At the ωB97M-V//ωB97X-D3(BJ) level, gaseous Sb(SiH3)2 (name: bis(silyl)antimony) shows a contribution of antimony 5p atomic orbitals to the molecular orbital holding the excess electron in the relaxed anion of 87 %, a contribution of hydrogen 1s atomic orbitals to the molecular orbital holding the excess electron in the relaxed anion of 8 % and a root-mean-square (RMS) radius of the orbital occupied by the extra electron in the geometry-optimized anion of 2.0 Å.

According to optB88-vdW//r2SCAN+rVV10, the reaction Hf(OtBu)4 → C16H35HfO4* + H* (by C-H scission; Hf(OtBu)4 = tetrakis(tert-butoxo)hafnium) on pristine Mo(110) (1.54 nm² surface unit cell) (remark: not checked against measurements) has an adsorbed-product state energy with respect to the isolated reactants of -3.03 eV.